First-principles data

When Y5SnS4 (yttrium tin sulfide) [#87] is calculated with r²SCAN, the electric field gradient Vzz at Sn is 1.41 ×10²¹ V/m², the EFG asymmetry parameter η at the Sn site is 0.00, the electric field gradient Vzz at S is -0.93 ×10²¹ V/m², the EFG asymmetry parameter η at the S site is 0.00, the magnitude of the S quadrupole coupling constant is 1.56 MHz and the frequency of the uppermost S NQR line is 0.779 MHz.

When V3CrC (vanadium chromium carbide) [#12] is calculated with r²SCAN, the electric field gradient Vzz at Cr is 3.50 ×10²¹ V/m², the EFG asymmetry parameter η at the Cr site is 0.44, the magnitude of the Cr quadrupole coupling constant is 12.7 MHz, the frequency of the uppermost Cr NQR line is 6.55 MHz, the electric field gradient Vzz at C is -0.71 ×10²¹ V/m² and the EFG asymmetry parameter η at the C site is 0.98.

We ran r2SCAN+rVV10 on Rb2Tl3GaBr6 (rubidium thallium gallium bromide) [#12] and found that its electric field gradient Vzz at Rb is -0.67 ×10²¹ V/m², its EFG asymmetry parameter η at the Rb site is 0.39, its magnitude of the Rb quadrupole coupling constant is 2.18 MHz, its frequency of the uppermost Rb NQR line is 1.12 MHz, its electric field gradient Vzz at Ga is -1.32 ×10²¹ V/m² and its EFG asymmetry parameter η at the Ga site is 0.23.

We ran r²SCAN on FeGeOS [#29] and found that its electric field gradient Vzz at Fe is 12.0 ×10²¹ V/m², its EFG asymmetry parameter η at the Fe site is 0.71, its electric field gradient Vzz at Ge is -13.0 ×10²¹ V/m², its EFG asymmetry parameter η at the Ge site is 0.53, its magnitude of the Ge quadrupole coupling constant is 61.7 MHz and its frequency of the uppermost Ge NQR line is 10.0 MHz.